DFT results

We ran r2SCAN+rVV10 with HSE06 band edges on hexagonal ZnO(11-20)/rhombohedral Ga2O3(01-12) and found that its valence band offset (ZnO relative to Ga2O3) is 0.545 eV and its conduction band offset (ZnO relative to Ga2O3) is -1.57 eV.
When Tb/ZnTe(110) is calculated with r2SCAN with HSE06 band edges (remark: this method failed a lab check: a barrier's change between two contacts on one III–V crystal; this method failed a lab check: a barrier's change between two nitrides or other such compounds on Si or Ge; 4f levels left out), the n-type barrier height is 0.748 eV and the p-type barrier height is 1.21 eV.
When P6/mmm NdGa2(10-12) on Pm-3m RbCaF3(100) is calculated with r2SCAN+rVV10 (remark: this method failed a lab check: work of separation), the work of separation (WoS) is 1.13 J m⁻².
We ran r2SCAN+rVV10 on B2 ThTe(110) grown on orthorhombic CoB(210) and found that its work of separation (WoS) is 2.98 J m⁻², its shortest interatomic distance across the interface is 2.56 Å and its Φ(ThTe) − Φ(CoB) is -2.75 eV.
When BiTeI/Bi2Te3 bilayer is calculated with r2SCAN+rVV10, the interlayer binding energy is 11.6 meV/Å², the interlayer distance is 3.67 Å and the interface dipole is -0.0207 eV.
We ran r2SCAN+rVV10 on cubic Ti2C(110) grown on zinc-blende BN(110) (remark: this method failed a lab check: work of separation) and found that its work of separation (WoS) is 2.00 J m⁻².
We ran r2SCAN+rVV10 on cubic LaSe(100) grown on orthorhombic LaOS(201) and found that its shortest interatomic distance across the interface is 2.26 Å and its interface dipole is -0.209 eV.
When post-perovskite CaPtO3(001) grown on orthorhombic BaI2(001) is calculated with r2SCAN+rVV10, the shortest interatomic distance across the interface is 2.43 Å.
We ran r2SCAN+rVV10 with HSE06 band edges on γ-Mg2GeO4(110)/cubic SrZrO3(110) and found that its valence band offset (Mg2GeO4 relative to SrZrO3) is -0.583 eV and its conduction band offset (Mg2GeO4 relative to SrZrO3) is -0.182 eV.
We ran r2SCAN+rVV10 on rock-salt NbN(100) grown on rhombohedral B6P(10-11) and found that its shortest interatomic distance across the interface is 2.37 Å and its interface dipole is -2.42 eV.
We ran r2SCAN+rVV10 on tetragonal Nb3Si2(111) grown on cubic K2O(110) (remark: this method failed a lab check: work of separation) and found that its work of separation (WoS) is 1.52 J m⁻².
When LaOBr/PtSeTe bilayer is calculated with r2SCAN+rVV10, the interlayer binding energy is 11.3 meV/Å², the interlayer distance is 3.64 Å and the interface dipole is -0.113 eV.
When orthorhombic SnWO4(010)/4H SiC(11-20) is calculated with r2SCAN+rVV10 with HSE06 band edges, the valence band offset (SnWO4 relative to SiC) is 0.636 eV and the conduction band offset (SnWO4 relative to SiC) is -0.727 eV.
When ScOBr on ZrSeS is calculated with r2SCAN+rVV10 with HSE06 band edges (remark: this method failed a lab check: barrier for holes), the valence band offset (ZrSeS relative to ScOBr) is 1.82 eV.
We ran r2SCAN+rVV10 on β-Ta2N(0001) grown on antifluorite Rh2P(111) and found that its work of separation (WoS) is 4.21 J m⁻², its shortest interatomic distance across the interface is 2.44 Å and its Φ(Ta2N) − Φ(Rh2P) is 0.402 eV.
When delafossite PtCoO2(0001) grown on chalcopyrite AgGaTe2(101), coincidence cell 2 is calculated with r2SCAN+rVV10, the shortest interatomic distance across the interface is 2.30 Å and the interface dipole is 0.0376 eV.
When ML GeSe contacted by MoSi2(110) is calculated with r2SCAN+rVV10 with HSE06 band edges (remark: this method failed a lab check: a barrier's change between two contacts, against spectra), the n-type barrier height is 0.768 eV and the p-type barrier height is 1.10 eV.
When Hf2CN (R-3m, No. 166) is calculated with r2SCAN+rVV10, the adhesion energy per unit area on α-Al2O3(0001) calculated with r2SCAN+rVV10 is 1.37 J m⁻².
We ran r2SCAN meta-GGA on ZrRuGe (zirconium ruthenium germanide) (Ima2, No. 46) and found that its cell volume per atom is 16.5 Å3/atom.
When I-42m Cu2CdSiTe4(110) on Cmc21 Al4CO4(010) is calculated with r2SCAN+rVV10 with HSE06 band edges, the valence band offset (Cu2CdSiTe4 relative to Al4CO4) is 2.95 eV and the conduction band offset (Cu2CdSiTe4 relative to Al4CO4) is -1.12 eV.
When MgCu2-type YNi2(111) grown on cementite-type Cr3C(010) is calculated with r2SCAN+rVV10, the work of separation (WoS) is 4.24 J m⁻², the shortest interatomic distance across the interface is 2.28 Å and the Φ(YNi2) − Φ(Cr3C) is -1.06 eV.
We ran HSE06 + spin-orbit coupling on the Ge0.375Si0.625/Ge0.625Si0.375 interface, pseudomorphic on Si(001) and found that its conduction band offset (Ge0.625Si0.375 relative to Ge0.375Si0.625) is 0.101 eV, its valence band offset (Ge0.375Si0.625 relative to Ge0.625Si0.375) is -0.265 eV, its theoretical bandgap of Ge0.375Si0.625 is 0.856 eV and its theoretical bandgap of Ge0.625Si0.375 is 0.693 eV.
When the (20-21) surface of Hf2ZnN (hafnium zinc nitride) (P6_3/mmc, No. 194) is calculated with GGA-PBEsol, the γ_surf is 1.91 J m⁻².
We ran r2SCAN+rVV10 with HSE06 band edges on orthorhombic SnS(100)/hexagonal MoSe2(0001) and found that its valence band offset (SnS relative to MoSe2) is 0.499 eV and its conduction band offset (SnS relative to MoSe2) is 0.326 eV.
When the InP/Hg0.125Zn0.1875Mg0.6875Se interface, pseudomorphic on InP(110) is calculated with HSE06 + spin-orbit coupling, the valence band offset (InP relative to Hg0.125Zn0.1875Mg0.6875Se) is 0.956 eV, the theoretical bandgap of InP is 1.38 eV and the theoretical bandgap of Hg0.125Zn0.1875Mg0.6875Se is 2.50 eV.
When Pnma MoGe2(100) on I-4 BPO4(100) is calculated with r2SCAN+rVV10, the shortest interatomic distance across the interface is 2.89 Å and the interface dipole is 0.169 eV.
We ran r2SCAN meta-GGA on Pd/CdS(000-1) and found that its energy per unit interface area is 0.550 J m⁻².
We ran r2SCAN+rVV10 with HSE06 band edges on GaSe/phosphorene bilayer (remark: this method failed a lab check: barrier for holes) and found that its valence band offset (phosphorene relative to GaSe) is 0.988 eV.
When distorted antiperovskite Ca3AsN(100) grown on cubic Si(110) is calculated with r2SCAN+rVV10, the work of separation (WoS) is 1.61 J m⁻², the shortest interatomic distance across the interface is 1.68 Å and the interface dipole is -2.95 eV.
We ran r2SCAN+rVV10 with HSE06 band edges on orthorhombic SiS2(010)/hexagonal WSe2(0001) and found that its valence band offset (SiS2 relative to WSe2) is -1.83 eV and its conduction band offset (SiS2 relative to WSe2) is 0.629 eV.
We ran r2SCAN+rVV10 on trigonal La2O2Se(0001) grown on tetragonal SnO2(110) and found that its work of separation (WoS) is 1.47 J m⁻², its shortest interatomic distance across the interface is 2.03 Å and its interface dipole is -1.87 eV.
When P6/mmm NdGa2(10-11) on Fddd Ag2SeO4(011) is calculated with r2SCAN+rVV10, the shortest interatomic distance across the interface is 1.91 Å and the interface dipole is -1.07 eV.